Simulation summary

Crystal & System & Functional & Remark & Result \\
\hline
C_O defect near the interface between amorphous SiO$_2$ and the amorphous InGaZnO$_4$ beneath it & 5.4 Å into the amorphous InGaZnO4 from interface 1 & r²SCAN & one site in one model; a metastable level in HSE06; the glass itself may hold the carrier; includes a wider rearrangement of the stack; an unsure charge correction; the same calculation in HSE06 missed its lab check & (+3/+2) charge transition level above the a-InGaZnO$_4$ VBM 1.42 eV \\
N_O defect near the interface between amorphous Al$_2$O$_3$ and the amorphous InGaZnO$_4$ beneath it & 2.6 Å into the amorphous Al2O3 from interface 2, at a site bonded to 2 Al & TASK & one site in one model; the glass itself may hold the carrier; includes a wider rearrangement of the stack; not converged with the cell's size; an unsure charge correction; its depth differs with its charge; the same calculation in HSE06 missed its lab check & (+4/+1) charge transition level above the a-InGaZnO$_4$ VBM 0.52 eV \\